First-principles data

Calculations on C28H32CdO9 (C2, no. 5) with GW (G0W0@r2SCAN) yield a computed band gap Eg of 5.14 eV. Calculations on MgZn2O3 (P3m1) (+2.4% uniaxial strain along [11-20], other dimensions held) with PBEsol (remark: doubtful) yield a static dielectric constant of 9.0.